Simulation summary

OFR2 run on Ta4MoSSe9 (Cm), arsenic dopant on a selenium site (site 9 of 9), 1 in 27 (remark: doubtful: it includes the strain energy of another functional's geometry) finished: substitution energy = 1.47 eV
GGA-PBEsol run on VW2MoSi8 (P4/mmm), antimony dopant on a silicon site (next to 5 Si, 4 V and 1 W), 1 in 32 finished: substitution energy = 1.78 eV